First-principles data

When cubic lithium antimonide (shear strain of +2.4% between the [110] and [001] directions) is calculated with r2SCAN+D3(BJ), the ΔE vs. the undeformed cell is 1.696 meV atom⁻¹ and the shear stress component is 1.338 GPa.
When rhombohedral ScZn2SbO6 (R3) (+2.4% axial strain in the [0001] direction) is calculated with PBEsol, the ΔE vs. the undeformed cell is 3.741 meV atom⁻¹ and the uniaxial tensile stress (negative in compression) is 4.551 GPa.
When rhombohedral ordered AlP0.5Sb0.5 (R3m) (under biaxial strain of -4.5% in the (10-10) plane) is calculated with r2SCAN+rVV10, the ΔE vs. the undeformed cell is 47.32 meV atom⁻¹ and the mean in-plane normal stress in the tension-positive convention is -7.068 GPa.
When trigonal AlBNP (P3m1) (under biaxial strain of -1.5% in the (0001) plane) is calculated with PBEsol, the ΔE vs. the undeformed cell is 7.310 meV atom⁻¹ and the mean in-plane normal stress in the tension-positive convention is -6.940 GPa.
We ran r2SCAN on orthorhombic LaGaO3 (Pnma) (+3% shear strain between [001] and [010]) and found that its ΔE vs. the undeformed cell is 3.468 meV atom⁻¹ and its shear stress component is 3.131 GPa.
We ran r2SCAN on Ga6P2As3Sb (P-4m2) (+1% biaxial strain in the (001) plane) and found that its ΔE vs. the undeformed cell is 1.736 meV atom⁻¹ and its mean in-plane normal stress in the tension-positive convention is 1.206 GPa.
When tetragonal Ag2InBS4 (I-4) (under biaxial strain of +3% in the (001) plane) is calculated with PBEsol, the ΔE vs. the undeformed cell is 7.247 meV atom⁻¹ and the mean in-plane normal stress in the tension-positive convention is 1.933 GPa.
We ran PET-OMat-S (machine-learned potential) on rhombohedral RbBrF6 (rubidium hexafluorobromate) (R-3m) (under biaxial strain of +1.5% in the (10-10) plane) and found that its ΔE vs. the undeformed cell is 0.557 meV atom⁻¹ and its mean in-plane normal stress in the tension-positive convention is 0.335 GPa.
When delafossite CuInO2 (R-3m) (+0.5% uniaxial strain along [0001]) is calculated with PET-MAD-S 1.6+D3(BJ) (machine-learned potential), the ΔE vs. the undeformed cell is 0.254 meV atom⁻¹ and the uniaxial tensile stress (negative in compression) is 1.266 GPa.
We ran PBEsol on PoGa2S4 (I4/m) (+3.6% biaxial strain in the (001) plane) and found that its ΔE vs. the undeformed cell is 6.090 meV atom⁻¹ and its mean in-plane normal stress in the tension-positive convention is 1.037 GPa.
We ran MACE-MPA-0 (machine-learned potential) on Sc4TiO8 (C2/m) (-1.5% biaxial strain in the (010) plane) and found that its ΔE vs. the undeformed cell is 4.133 meV atom⁻¹ and its mean in-plane normal stress in the tension-positive convention is -3.514 GPa.
When tetragonal MgZnCuInS4 (I-4) (shear strain of +6.75% between the [001] and [110] directions) is calculated with r2SCAN, the ΔE vs. the undeformed cell is 11.72 meV atom⁻¹ and the shear stress component is 2.630 GPa.
When monoclinic Ag3NbS2TeSe (Cm) (under biaxial strain of -1% in the (001) plane) is calculated with SevenNet-0 (machine-learned potential), the ΔE vs. the undeformed cell is 0.739 meV atom⁻¹ and the mean in-plane normal stress in the tension-positive convention is -0.401 GPa.
When orthorhombic GaS (gallium(II) sulfide) (Pnnm) (+2% axial strain in the [100] direction) is calculated with PBEsol, the ΔE vs. the undeformed cell is 0.086 meV atom⁻¹ and the uniaxial tensile stress (negative in compression) is 0.066 GPa.
We ran PBEsol on rhombohedral ScCuO2 (under biaxial strain of +1% in the (11-20) plane) and found that its ΔE vs. the undeformed cell is 2.619 meV atom⁻¹ and its mean in-plane normal stress in the tension-positive convention is 3.319 GPa.
When monoclinic Be2Sn2P3As (C2) (under biaxial strain of +2.4% in the (001) plane) is calculated with SevenNet-0+D3(BJ) (machine-learned potential), the ΔE vs. the undeformed cell is 7.222 meV atom⁻¹ and the mean in-plane normal stress in the tension-positive convention is 2.427 GPa.